* Ga2O3 (Cc, no. 9): r2SCAN meta-GGA theoretical density 4.46 g/cm³, formation energy with respect to competing phases 132 meV/atom, cohesive energy E_c 4.80 eV atom⁻¹ [measured: Ga2O3 (C2/m): cohesive energy = 4.94 eV per atom (heats of formation); Ga2O3 (α (corundum), R-3c): density = 6.4762 g/cm³ (297 K, X-ray density)]
* SrSc3As3 (P4/nmm, no. 129): r2SCAN meta-GGA theoretical density 4.51 g/cm³, formation energy with respect to competing phases 227 meV/atom, cohesive energy E_c 4.40 eV atom⁻¹, density of states at the Fermi energy 0.34 per eV per atom
* KCaGd2Y3O5Cl6 (Cm, no. 8): r2SCAN meta-GGA theoretical density 3.80 g/cm³, cohesive energy E_c 5.60 eV atom⁻¹
* CeVO4 (P2/c, no. 13): r2SCAN meta-GGA theoretical density 5.90 g/cm³, formation energy with respect to competing phases 101 meV/atom, cohesive energy E_c 6.48 eV atom⁻¹ [measured: CeVO4 (kusuite, tetragonal, I41/amd): density = 4.76 g/cm³]